First-principles data

the RPA on a reaction (on r2SCAN's orbitals) predicts that MgCrF6 in R-3 (reaction: cathode_Li) has an average discharge voltage to a 1.5 V cutoff vs. Li metal (RPA) of 3.24 V.
the RPA on a reaction (on r2SCAN's orbitals, with some energies from r2SCAN+U) predicts that LiMnF4 in C2/m (remark: from its rivals) has an average discharge voltage to a 1.5 V cutoff vs. Li metal (RPA) of 2.71 V.